DFT results

scalar-relativistic CCSD(T) predicts that the isolated neutral S–S diatomic system (lowest electronic state found, relative to the separate atoms) (remark: not checked against measurements) has an interaction energy (1.6 Å apart) of -2.014 eV and an interaction energy (1.8 Å apart) of -4.078 eV. scalar-relativistic CCSD(T) predicts that an isolated pair of neutral He and Hf atoms (lowest electronic state found, relative to the separate atoms) (remark: not checked against measurements) has an interaction energy (0.1 Å apart) of 8956.9 eV, an interaction energy (0.125 Å apart) of 6135.0 eV, an interaction energy (0.15 Å apart) of 4399.3 eV, an interaction energy (0.2 Å apart) of 2446.0 eV, an interaction energy (0.25 Å apart) of 1477.3 eV and an interaction energy (0.3 Å apart) of 958.1 eV.